At the DFT (r2SCAN) level, P as a dilute alloying solute in MoN₂Ti (Pmmn) shows a heat of solution of P on N's site of 2.84 eV, a heat of solution of P on N's site at saturation of 4.27 eV and a change of volume by one atom of P on N's site of 10.7 Å³.